DFT-PBEsol gives a substitutional Al impurity at the Sn site (Al_{Sn}) (next to 4 Sn) in Sn2Si [Imma] (1 in 20) a density of states within about 0.4 eV of the Fermi energy of 0.161 states/eV per atom.